DFT results

formula & space group & system & theory & electron affinity [eV] \\
\hline
TiBrCl & P4/nmm & (100) surface, 4.6 Å film & GGA-PBE & 3.23 \\
CaCdCl₄ & #12 & sheet, 2 layers thick & PBE+D3(BJ) & 4.05 \\